tetragonal intermetallic WFeRhPt (space group I-4m2) / DFT-r2SCAN (remark: metallic, and in good metals electrons carry most of the heat) / Pugh ratio (K/G) 1.99 / P-wave velocity VP 5.36 km/s / shear wave velocity 2.94 km/s / vm 3.28 km/s / Debye temperature (ΘD) 404 K / minimum lattice thermal conductivity 1.1 W/mK
tetragonal intermetallic RhPt5Zn4 (space group P4/mmm) / DFT-r2SCAN (remark: metallic, and in good metals electrons carry most of the heat) / Pugh ratio (K/G) 2.67 / P-wave velocity VP 4.47 km/s / shear wave velocity 2.23 km/s / vm 2.51 km/s / Debye temperature (ΘD) 308 K / minimum lattice thermal conductivity 0.85 W/mK
LuCu2Si2 (space group I4/mmm) / DFT-r2SCAN (remark: metallic, and in good metals electrons carry most of the heat) / Pugh ratio (K/G) 1.63 / P-wave velocity VP 5.44 km/s / shear wave velocity 3.16 km/s / vm 3.51 km/s / Debye temperature (ΘD) 423 K / minimum lattice thermal conductivity 1.1 W/mK [expt.: Debye temperature = 376 K (calorimetric, low-temperature limit, low-temperature specific heat)]
G-phase Ti6Ni16Si7 / DFT-r2SCAN (remark: metallic, and in good metals electrons carry most of the heat) / Pugh ratio (K/G) 1.86 / P-wave velocity VP 7.30 km/s / shear wave velocity 4.09 km/s / vm 4.55 km/s / Debye temperature (ΘD) 596 K / minimum lattice thermal conductivity 1.7 W/mK